DFT results

crystal, space group, system, functional, remark, result
HfZn2 intermetallic, P-3m1, -, vdW-DF3-opt2, -, density of states within about 0.2 eV of the Fermi energy 0.368 states/eV per atom
hexagonal tantalum disilicide, -, -, MS-PBEl, -, density of states within about 0.2 eV of the Fermi energy 0.356 states/eV per atom
L12 MnNi3, Pm-3m, uniaxial strain ε = -1% along [001], HISS, "doubtful: the run may have ended in a false, metastable or unconverged electronic or spin state", density of states within about 0.2 eV of the Fermi energy 0.290 states/eV per atom; spin polarization near the Fermi level -26.14 %; strain energy Es 0.035 meV atom⁻¹; uniaxial stress (tension positive) -0.490 GPa
PtRhCu2 intermetallic, Cmmm, -, LDA+SOC, -, density of states within about 0.2 eV of the Fermi energy 1.365 states/eV per atom